Computed values

| formula | symmetry | theory | plasma energy [eV] | √⟨v_F²⟩ [×10⁵ m/s] | λ × ρ<sub>0</sub> [×10⁻¹⁶ Ω m²] | smallest principal plasma frequency [eV] | Drude plasma energy (maximum over directions) [eV] | best-axis ρλ [×10⁻¹⁶ Ω m²] |
|---|---|---|---|---|---|---|---|---|
| orthorhombic Co<sub>2</sub>Pt | Cmcm, #63 | r²SCAN | 5.35 | 5.10 | 11.3 | 5.18 | 5.52 | 10.2 |
| Ni2GaAl4 | R-3m | r²SCAN | 6.50 | 7.90 | 9.66 | 4.83 | 7.19 | 8.21 |
| trigonal Hf<sub>4</sub>Ir<sub>2</sub>Cu<sub>3</sub> | P-3m1, #164 | r²SCAN | 3.54 | 4.00 | 16.5 | 2.71 | 3.89 | 14.3 |
| tetragonal CoNi<sub>5</sub>Pt<sub>2</sub> | I4/mmm, #139 | r²SCAN | 6.23 | 4.08 | 6.79 | 5.67 | 6.49 | 6.26 |